1. Pb2AlBiO6 (space group Fm-3m): PBEsol volume 12.7 Å³ per atom